First-principles data

r2SCAN predicts that Ga4N2PAs (Pm, no. 6) has a theoretical electronic band gap of 0.0 eV.